orthorhombic Au9 K2 Mg1(110) slab (Pmmm) by RPBE (remark: on the KAu side of (110)) -> RPBE activation energy for O₂ dissociation from the gas phase 0.00 eV